{"compound": "tetragonal As1 B3 Sb2", "space_group": "I-4m2", "method": "PBEsol", "remark": "without LO-TO splitting", "highest-frequency Γ mode without LO–TO splitting [1/cm]": 658}